Computed values

[r2SCAN meta-GGA] NaLuPt₆Au₂B₂(0001) [P6/mmm]: surface energy per unit area = 1.24 J/m2
[r2SCAN meta-GGA] LiCa2AlSi2 [Pmc21], (010) surface: surface energy per unit area = 0.84 J/m2
[r2SCAN meta-GGA] Nb₃AsS₆(0001) [P6₃22]: surface energy per unit area = 0.11 J/m2
[r2SCAN meta-GGA] CaNiGe₃(110) [I4mm], spin polarisation off: surface energy per unit area = 0.95 J/m2
[r2SCAN meta-GGA] Zn₂SnGeAs₄(101) [I4̄]: surface energy per unit area = 0.69 J/m2
[r2SCAN meta-GGA] MoSn15Ge16Si31N [P1], (100) surface: surface energy per unit area = 1.04 J/m2
[r2SCAN+rVV10] YSb₃Te₆(101̄) [P2₁/m]: surface energy per unit area = 0.24 J/m2
[r2SCAN meta-GGA] Pd₆Au₃In(101̄1) [R3̄m]: surface energy per unit area = 1.35 J/m2
[r2SCAN meta-GGA] ScWOs(013) [Imma]: surface energy per unit area = 2.73 J/m2
[r2SCAN meta-GGA] RbWO3 [Pm-3m], (210) surface: surface energy per unit area = 0.99 J/m2
[r2SCAN meta-GGA] V6TcRh [I4/mmm], (001) surface: surface energy per unit area = 3.08 J/m2
[r2SCAN meta-GGA] scheelite-type ScVO₄(112): surface energy per unit area = 0.91 J/m2
[r2SCAN meta-GGA] Ba₈O(O₂)₇(001) [C2/m]: surface energy per unit area = 0.33 J/m2
[r2SCAN meta-GGA] Hf₂IrPdSnAs(101̄4) [R3m] (remark: may be polar): surface energy per unit area = 1.87 J/m2
[DFT-LDA] TiPd₃(0001) [P6₃/mmc]: surface energy per unit area = 1.94 J/m2
[r2SCAN+rVV10] Ba₄As₂Te(130) [Cc] (remark: may be polar): surface energy per unit area = 0.66 J/m2
[r2SCAN meta-GGA] Na₁₄Li(301) [P4₂/mnm] (remark: perhaps lowered by a distortion): surface energy per unit area = 0.25 J/m2
[r2SCAN meta-GGA] Lu2Mn2O7 [Fd-3m], (111) surface (remark: may be polar): surface energy per unit area = 1.58 J/m2
[r2SCAN meta-GGA] Cs₃YAs₂(110) [Ibam]: surface energy per unit area = 0.23 J/m2
[r2SCAN meta-GGA] BaSrCaTeO₆(101̄4) [R3]: surface energy per unit area = 1.26 J/m2
[r2SCAN meta-GGA] Hf4ReMnIr2 [R-3m], (11-23) surface, no spin: surface energy per unit area = 2.76 J/m2
[r2SCAN+rVV10] Ta₂FeIrGeSb(011) [Pmn2₁], spin polarisation off (remark: may be polar): surface energy per unit area = 2.63 J/m2
[r2SCAN meta-GGA] MgZnSnGeN₄(230) [Pc] (remark: may be polar): surface energy per unit area = 1.90 J/m2
[r2SCAN meta-GGA] Ni2GaAl [Fm-3m], (331) surface, no spin: surface energy per unit area = 1.72 J/m2
[r2SCAN meta-GGA] RhPd₆Ag₇Zn₆(111̄) [Cm]: surface energy per unit area = 1.16 J/m2
[r2SCAN meta-GGA] Ti₆InGa(010) [Cmmm]: surface energy per unit area = 1.80 J/m2
[r2SCAN meta-GGA] V₆Ni₂₀ZnGa(001) [P2₁/m]: surface energy per unit area = 2.01 J/m2
[r2SCAN meta-GGA] RhSi [P63/mmc], (20-21) surface (remark: perhaps lowered by a distortion): surface energy per unit area = 1.23 J/m2
[r2SCAN meta-GGA] Nb₃WIr₂Pt₆(013) [Amm2]: surface energy per unit area = 2.36 J/m2
[r2SCAN meta-GGA] Y₂Pb₃O₂(105) [I4/mmm]: surface energy per unit area = 0.54 J/m2
[r2SCAN+rVV10] Na₂Li₂Ru₇Ga₂Al₆(001) [I4/mmm]: surface energy per unit area = 0.16 J/m2
[r2SCAN+rVV10] GeSe₂(311) [Fdd2]: surface energy per unit area = 0.37 J/m2